Computed values

At the r2SCAN-D4//ωB97X-D3(BJ) level, the gas-phase protolysis WF4I2 + HI → WF3I3 + HF (remark: the same calculation in ωB97M-V missed its lab check on activation energies) shows an activation enthalpy at 298 K (from separated reactants, singlet path) of 116.3 kJ/mol.